## trigonal HfZrVN3 (No. 156), biaxially strained by -2.4% in the (0001) plane
DFT (LDA) results
remark: doubtful
electronic density of states near the Fermi level (within about 0.2 eV): 0.474 states/eV per atom